BiScTeO6 (P-31c) | DFT-r2SCAN | net spin moment 0.0 Bohr magnetons per atom
tetragonal InSnSbO₆ (P4₂nm) | DFT-r2SCAN | net spin moment 0.0 Bohr magnetons per atom